[RPBE//r²SCAN+rVV10] amorphous SiO2 slab terminated with OH at an areal density of 4.1 nm⁻², etch step (*O)SiF3 + NH3(g) → *OH + SiF3(NH2)(g) (NH3 breaking the last Si-O back bond; once the site has reacted with 2 HF), scission of the 1.60 Å bond at the Si with starting bonds Si-F 1.56, 1.57, 1.57 Å and Si-O 1.60 Å, in-plane cell area 1.45 nm² (remark: r2SCAN+rVV10 missed its lab check on barriers; a higher saddle may lie on the way; one patch of a glass that a learned potential made; one site of one small amorphous model; the surface is metastable, as it has a lower form): forward barrier from the adsorbed state = 1.54 eV, transition-state energy relative to the separated reactants = 1.12 eV, backward activation energy E_a,b (adsorbed products as reference) = 0.95 eV
[r²SCAN+rVV10] fully CH3-capped Si(111) (1:1 ratio of CH3 to top-layer Si), etch step (*Si)3Si(CH3) + HF(g) → (*Si)2SiF(CH3) + *SiH (HF breaking the Si-Si back bond), computational cell spanning 1.15 nm² in the surface plane (remark: this method missed its lab check on barriers; a lower path may exist): forward barrier from the adsorbed state = 2.31 eV, transition-state energy relative to the separated reactants = 2.15 eV, E_a,rev = 2.07 eV